First-principles data

When tetragonal (P42/nmc) ZrO<sub>2</sub> co-doped with 6.25 at.% Al and 6.25 at.% Ta (cation basis) (in-plane cell vectors of the polar phase's (001) plane scaled by +2% biaxial strain, own orientation of lowest energy, one special quasi-random Zr<sub>28</sub>Al<sub>2</sub>Ta<sub>2</sub>O<sub>64</sub> cell) is calculated with r2SCAN+rVV10 (remark: the tetragonal cell is distorted, and is tetragonal only on average), the mean Bader charge of Al is 2.58 e and the mean Bader charge of Ta is 3.02 e.

When a Pbcn-phase Hf<sub>0.5</sub>Zr<sub>0.5</sub>O<sub>2</sub> supercell with substitutional doping of 6.25 Al per 100 cations and 3.12 Cl per 100 anions (σ = 0, single SQS configuration, Hf<sub>15</sub>Zr<sub>15</sub>Al<sub>2</sub>O<sub>62</sub>Cl<sub>2</sub>) is calculated with r2SCAN+rVV10, the mean Bader charge of Al is 2.59 e, the mean Bader charge of Hf is 2.73 e, the mean Bader charge of Zr is 2.69 e, the mean Bader charge of O is -1.37 e and the mean Bader charge of Cl is -0.77 e.

When layered hexagonal phase of Al<sub>0.75</sub>Sc<sub>0.25</sub>N with silicon on 6.25% of the cation sites and a compensating cation-vacancy concentration of 2.08% of those sites, constrained to stay flat (Al<sub>32</sub>Sc<sub>12</sub>Si<sub>3</sub>N<sub>48</sub> SQS supercell, one configuration, coherent with wurtzite (0001) at +1% biaxial strain) is calculated with r2SCAN+rVV10, the mean Bader charge of Al is 2.52 e, the mean Bader charge of Sc is 1.86 e, the mean Bader charge of Si is 3.15 e and the mean Bader charge of N is -2.34 e.

When magnesium and zirconium co-doped Al<sub>0.75</sub>Sc<sub>0.25</sub>N, rocksalt phase, at 2.08% and 2.08% of the cation sites, respectively (σ = 0, single SQS configuration, Al<sub>34</sub>Sc<sub>12</sub>ZrMgN<sub>48</sub>) is calculated with r2SCAN+rVV10, the mean Bader charge of Al is 2.53 e, the mean Bader charge of Sc is 1.89 e, the mean Bader charge of Mg is 1.71 e, the mean Bader charge of Zr is 2.38 e and the mean Bader charge of N is -2.35 e.

When tetragonal (P42/nmc) ZrO2 with Al on 3.12% of the cation sites and H on 1.56% of the anion sites (stress-free, one quasi-random Zr31AlO63H cell) is calculated with r2SCAN+rVV10, the mean Bader charge of Al is 2.58 e, the mean Bader charge of Zr is 2.69 e, the mean Bader charge of O is -1.36 e and the mean Bader charge of H is -0.61 e.